Simulation summary

indium zinc oxide (amorphous, 1 In per 3 Zn), Zn atom (bonded to 4 O; 3.63 Å from the defect) at an O vacancy (charge +2; the missing O was bonded to 2 In and 2 Zn; nearest metals In at 1.6 Å, Zn at 2.8 Å, In at 2.8 Å, Zn at 3.2 Å and Zn at 3.2 Å); r2SCAN (remark: such values missed their lab check; a learned potential made the glass; includes a lasting rearrangement of the glass); ⁶⁷Zn C_Q: 37.2 MHz; quadrupole asymmetry parameter η: 0.80
a-InGaZnO4 (low density, 5.53 g/cc), Zn atom (bonded to 4 O; 3.73 Å from the defect) at an O vacancy (charge +2; the missing O was bonded to 2 In and 1 Ga; nearest metals In at 2.2 Å, Ga at 2.3 Å, In at 2.4 Å, In at 3.3 Å and Ga at 3.6 Å); HSE06 on r2SCAN geometries (remark: such values missed their lab check; a learned potential made the glass); ⁶⁷Zn C_Q: 22.2 MHz
amorphous InGaZnO_x (In/Ga/Zn molar ratio 2/1/2), Zn atom (bonded to 3 O and 1 H; to 4 O without the defect; 1.66 Å from the defect) at an O vacancy holding one H (charge -1; as H on metal; the missing O was bonded to 1 In, 1 Ga and 1 Zn; nearest metals Ga at 1.8 Å, Zn at 2.0 Å, In at 2.5 Å, Zn at 3.0 Å and Zn at 3.3 Å); LAK on r2SCAN geometries (remark: such values missed their lab check; a learned potential made the glass; it may ionize in a larger cell; metals trap two of the electrons, and in HSE06 such forms are almost never as stable as charge +1; includes a lasting rearrangement of the glass); ⁶⁷Zn C_Q: -19.3 MHz
indium zinc oxide (amorphous, 1 In per 2 Zn), Zn atom (bonded to 4 O at 1.88 to 2.03 Å), defect-free, quenched sample 2; LAK on r2SCAN geometries (remark: such values missed their lab check; a learned potential made the glass; the sign means little, as η is near 1); ⁶⁷Zn C_Q: -23.4 MHz
amorphous In-Ga-Zn oxide (In:Ga:Zn = 1:3:2), Zn atom (bonded to 4 O at 1.87 to 2.10 Å), defect-free, quenched sample 4; LAK on r2SCAN geometries (remark: such values missed their lab check; a learned potential made the glass); ⁶⁷Zn C_Q: 24.9 MHz
amorphous InGaZnO_x (In/Ga/Zn molar ratio 1/1/4), Zn atom (bonded to 4 O at 1.90 to 2.02 Å), defect-free, quenched sample 1; r2SCAN (remark: such values missed their lab check; a learned potential made the glass); ⁶⁷Zn C_Q: -17.9 MHz; quadrupole asymmetry parameter η: 0.31
amorphous InGaZnO_x (In/Ga/Zn molar ratio 1/1/2), Zn atom (bonded to 4 O; 3.51 Å from the defect) at interstitial H (charge -1; as a hydroxyl; nearest metals Ga at 2.3 Å, Zn at 2.4 Å, Zn at 2.5 Å, Zn at 2.5 Å and In at 3.1 Å); LAK on r2SCAN geometries (remark: such values missed their lab check; a learned potential made the glass; it may ionize in a larger cell; metals trap two of the electrons, and in HSE06 such forms are almost never as stable as charge +1); ⁶⁷Zn C_Q: 14.8 MHz
amorphous InGaZnO_x (In/Ga/Zn molar ratio 2/1/3), Zn atom (bonded to 5 O; 3.68 Å from the defect) at an O vacancy (charge +2; the missing O was bonded to 1 In, 1 Ga and 2 Zn; nearest metals Zn at 2.1 Å, Zn at 2.2 Å, In at 2.4 Å, Ga at 2.5 Å and In at 3.0 Å); r2SCAN (remark: such values missed their lab check; a learned potential made the glass); ⁶⁷Zn C_Q: 14.2 MHz; quadrupole asymmetry parameter η: 0.26
indium zinc oxide (amorphous, 1 In per 5 Zn), Zn atom (bonded to 4 O; 3.11 Å from the defect) at an O vacancy holding one H (charge +1; as H on metal; the missing O was bonded to 4 Zn; nearest metals Zn at 1.8 Å, Zn at 1.8 Å, Zn at 2.4 Å, Zn at 2.9 Å and Zn at 3.1 Å); r2SCAN (remark: such values missed their lab check; a learned potential made the glass); ⁶⁷Zn C_Q: 12.0 MHz; quadrupole asymmetry parameter η: 0.75
amorphous InGaZnO_x (In/Ga/Zn molar ratio 2/2/1), Zn atom (bonded to 4 O at 1.95 to 1.98 Å), defect-free, quenched sample 5; r2SCAN with semicore states (remark: such values missed their lab check; a learned potential made the glass); ⁶⁷Zn C_Q: 11.6 MHz
gallium zinc oxide (amorphous, 1 Ga per 5 Zn), Zn atom (bonded to 4 O at 1.93 to 2.07 Å), defect-free, quenched sample 1; r2SCAN (remark: such values missed their lab check; a learned potential made the glass); ⁶⁷Zn C_Q: 13.4 MHz; quadrupole asymmetry parameter η: 0.72
amorphous InGaZnO_x (In/Ga/Zn molar ratio 1/3/6), Zn atom (bonded to 4 O at 1.90 to 2.07 Å), defect-free, quenched sample 4; r2SCAN (remark: such values missed their lab check; a learned potential made the glass; the sign means little, as η is near 1); ⁶⁷Zn C_Q: 21.1 MHz; quadrupole asymmetry parameter η: 0.94
amorphous InGaZnO_x (In/Ga/Zn molar ratio 5/1/3), Zn atom (bonded to 4 O; to 5 O without the defect; 3.58 Å from the defect) at interstitial H (charge +1; as a hydroxyl; nearest metals Zn at 2.4 Å, In at 2.7 Å, Ga at 2.8 Å, In at 2.8 Å and Zn at 3.0 Å); HSE06 on r2SCAN geometries (remark: such values missed their lab check; a learned potential made the glass); ⁶⁷Zn C_Q: 15.7 MHz
amorphous In-Ga-Zn oxide (In:Ga:Zn = 3:1:1), Zn atom (bonded to 5 O; 2.87 Å from the defect) at interstitial H (charge +1; as a hydroxyl; nearest metals Zn at 2.4 Å, Zn at 2.4 Å, In at 2.6 Å, Zn at 2.8 Å and Zn at 2.9 Å); HSE06 on r2SCAN geometries (remark: such values missed their lab check; a learned potential made the glass; the sign means little, as η is near 1); ⁶⁷Zn C_Q: -26.6 MHz
amorphous In-Ga-Zn oxide (In:Ga:Zn = 5:1:6), Zn atom (bonded to 4 O; 3.14 Å from the defect) at an O vacancy holding two H (charge 0; as two H on metals; the missing O was bonded to 2 In and 1 Ga; nearest metals Ga at 1.8 Å, In at 2.1 Å, Zn at 3.0 Å, In at 3.2 Å and Zn at 3.4 Å); LAK on r2SCAN geometries (remark: such values missed their lab check; a learned potential made the glass; includes a lasting rearrangement of the glass); ⁶⁷Zn C_Q: 19.0 MHz
amorphous InGaZnO_x (In/Ga/Zn molar ratio 3/1/2), Zn atom (bonded to 4 O; 3.66 Å from the defect) at interstitial H (charge -1; as a hydroxyl; nearest metals Ga at 2.4 Å, In at 2.6 Å, In at 2.7 Å, Zn at 3.3 Å and In at 3.6 Å); HSE06 on r2SCAN geometries (remark: such values missed their lab check; a learned potential made the glass; it may ionize in a larger cell; metals trap two of the electrons, and in HSE06 such forms are almost never as stable as charge +1); ⁶⁷Zn C_Q: 24.7 MHz
amorphous InGaZnO_x (In/Ga/Zn molar ratio 2/1/1), Zn atom (bonded to 4 O; 2.53 Å from the defect) at interstitial H (charge -1; as a hydroxyl; nearest metals In at 2.5 Å, Zn at 2.5 Å, In at 2.6 Å, In at 2.6 Å and Zn at 2.7 Å); r2SCAN (remark: such values missed their lab check; a learned potential made the glass; metals trap two of the electrons, and in HSE06 such forms are almost never as stable as charge +1); ⁶⁷Zn C_Q: 22.1 MHz; quadrupole asymmetry parameter η: 0.62